The band of the antisymmetric deformation of CH3 bonded to Hf (2 modes per cell) at the reacting site after the step O-H* + Hf(MeCp)2Me(OMe) → O-Hf(MeCp)2Me* + MeOH on low-cristobalite SiO$_2$(101) (single-silanol coverage: 4.9 nm⁻²) (computational cell 1.6 nm² in area) was studied in r²SCAN+rVV10 (remark: not checked against measurements; the product may have lower forms), where its absolute IR intensity A per cell (E-field perpendicular to the surface) equals 2.5 km/mol.